Simulation summary

compound & space group & system & method & result \\
\hline
C4 Ru1 Sc3 & C2/m, #12 & r2SCAN-relaxed structure, b < c < a & LAK & product ρλ of resistivity and mean free path (constant mean free path, from the conductivity's mean over directions) 28.2 ×10⁻¹⁶ Ω m² \\
Ag1 Ba1 & Pnma, #62 & r2SCAN-relaxed structure, b < c < a & DFT-PBEsol & product ρλ of resistivity and mean free path (constant mean free path, along a) 30.3 ×10⁻¹⁶ Ω m²; product ρλ of resistivity and mean free path (constant mean free path, along b) 23.8 ×10⁻¹⁶ Ω m²; product ρλ of resistivity and mean free path (constant mean free path, along c) 30.2 ×10⁻¹⁶ Ω m²; product ρλ of resistivity and mean free path (constant mean free path, from the conductivity's mean over directions) 27.7 ×10⁻¹⁶ Ω m² \\
Al1 Hf2 & I4/mcm, #140 & cell and coordinates from the r²SCAN meta-GGA & DFT-HSE06 & product ρλ of resistivity and mean free path (constant mean free path, along a) 21.6 ×10⁻¹⁶ Ω m²; product ρλ of resistivity and mean free path (constant mean free path, along c) 8.49 ×10⁻¹⁶ Ω m²; product ρλ of resistivity and mean free path (constant mean free path, from the conductivity's mean over directions) 14.3 ×10⁻¹⁶ Ω m² \\
Ca2Zn3Sn6 & Cmcm & r2SCAN structure, axes c < a < b & DFT-r2SCAN & product ρλ of resistivity and mean free path (constant mean free path, along a) 27.9 ×10⁻¹⁶ Ω m²; product ρλ of resistivity and mean free path (constant mean free path, along b) 49.4 ×10⁻¹⁶ Ω m²; product ρλ of resistivity and mean free path (constant mean free path, along c) 26.6 ×10⁻¹⁶ Ω m²; product ρλ of resistivity and mean free path (constant mean free path, from the conductivity's mean over directions) 32.1 ×10⁻¹⁶ Ω m² \\